Ca3YSb3 (space group C2)
functional: r²SCAN+rVV10
density: 4.64 g/cm³
cohesive energy: 4.06 eV/atom

Cr$_{6}$Re$_{5}$C$_{7}$ (space group P$\bar{6}$m2)
functional: DFT-r2SCAN
density: 12.39 g/cm³
energy above competing phases: 92 meV/atom
cohesive energy: 6.16 eV/atom
states at Fermi level: 0.36 per eV per atom

PbSeO3 (space group P21/m)
functional: DFT-r2SCAN
density: 6.94 g/cm³
energy above competing phases: -60 meV/atom
cohesive energy: 3.87 eV/atom
observed: density 7 g/cm³ (monoclinic, 298 K)

ScMgSn (space group I4/mmm)
functional: DFT-r2SCAN
density: 4.54 g/cm³
energy above competing phases: -25 meV/atom
cohesive energy: 3.53 eV/atom
states at Fermi level: 0.32 per eV per atom

K$_{2}$NaBP$_{2}$ (space group C2/m)
functional: DFT-PBE
density: 1.74 g/cm³
energy above competing phases: -8 meV/atom
cohesive energy: 3.08 eV/atom

cubic Cs$_{2}$AgBiBr$_{6}$
functional: DFT-r2SCAN
density: 4.83 g/cm³
energy above competing phases: -12 meV/atom
cohesive energy: 2.76 eV/atom

tetragonal Tl$_{2}$Ba$_{2}$CuO$_{6}$
functional: DFT-r2SCAN
density: 7.95 g/cm³
energy above competing phases: 0 meV/atom
cohesive energy: 4.25 eV/atom
states at Fermi level: 0.06 per eV per atom
observed: density 8.06 g/cm³

K$_{2}$TlSb (space group P6$_{3}$/mmc)
functional: DFT-r2SCAN
density: 4.36 g/cm³
energy above competing phases: 115 meV/atom
cohesive energy: 1.95 eV/atom
states at Fermi level: 0.42 per eV per atom

BaMn2(PO4)2 (space group P-3)
functional: DFT-r2SCAN
density: 3.51 g/cm³
energy above competing phases: 11 meV/atom
cohesive energy: 5.51 eV/atom

NaScSi2O6 (space group C2/c)
functional: DFT-r2SCAN
density: 3.21 g/cm³
energy above competing phases: -36 meV/atom
cohesive energy: 6.31 eV/atom

CsHg$_{2}$I$_{4}$Br (space group I222), spin polarization neglected
functional: DFT-r2SCAN
density: 3.79 g/cm³
cohesive energy: 1.72 eV/atom

Gd$_{2}$FeIr$_{3}$Si$_{4}$ (space group P$\bar{4}$m2)
functional: DFT-r2SCAN
density: 10.84 g/cm³
energy above competing phases: 7 meV/atom
cohesive energy: 6.27 eV/atom
states at Fermi level: 0.29 per eV per atom